Crystal & Space group & Case & Method & Remark & ¹⁷O quadrupole coupling constant [MHz] & ∫(ρ↑ − ρ↓) dV over the atom's Voronoi cell [electrons] \\
\hline
InGaZnO4 & P2/m & vacancy of Ga next to interstitial H, Ga and Zn ordered in rows, charge -1, spin 1/2, about C1 symmetry, nucleus: O with 1 Ga at 1.89 Å and 1 Zn at 2.00 Å, with the most spin & r2SCAN on HSE06 geometries & this charge is never the stable one & -10.2 & 0.649 \\